Calculated properties

When two-step molybdenum thermal ALD on a Mo(321) substrate with a MoO₂(acac)2–Al(CH₃)₃ pulse sequence (doses: 10 Pa for 2 s then 100 Pa for 10 s, with 5 s purges, acac: acetylacetonate) is calculated with a mean-field microkinetic model on RPBE//rev-vdW-DF2 (worse than guessing on published processes) (remark: this model missed its lab check; every site acts as a step edge in the model; the precursor already loosens a ligand as it lands; the model has no sink for the precursor's carbon, so any that stays limits growth; saturation is unsure, as dense layers rebuild the surface; no growth of Mo, with solid C favoured; that may be false, as this functional puts deposition too far uphill; the co-reactant alone keeps depositing its own metal; not yet steady), the net number of Mo atoms deposited per unit area per cycle at 400 °C is 0.00 atoms/nm².
When MoO₂Br₂/SiH₂I₂ thermal ALD of MoSi₂ on Mo/Si-terminated tetragonal MoSi₂(110) (doses: 10 Pa for 2 s then 100 Pa for 10 s, with 5 s purges) is calculated with a mean-field microkinetic model on optB88-vdW//rev-vdW-DF2 (worse than guessing on published processes) (remark: this model missed its lab check; some by-products' volatility is assumed; no growth of MoSi2, with solid SiO2 favoured; that may be false, as this functional puts deposition too far uphill), the net number of Mo atoms deposited per unit area per cycle at 100 °C is 0.00 atoms/nm², the net number of Si atoms deposited per unit area per cycle at 100 °C is 0.00 atoms/nm², the net number of Mo atoms deposited per unit area per cycle at 200 °C is 0.0062 atoms/nm², the net number of Si atoms deposited per unit area per cycle at 200 °C is 0.012 atoms/nm², the net number of Mo atoms deposited per unit area per cycle at 300 °C is 0.00 atoms/nm² and the net number of Si atoms deposited per unit area per cycle at 300 °C is 0.00 atoms/nm².